## CoCu3 [Pmmn, no. 59]
SevenNet-l3i5 (machine-learned potential) results
remark: not the ground state
lowest zone-center optical phonon frequency (negative if imaginary): 109.7 cm^-1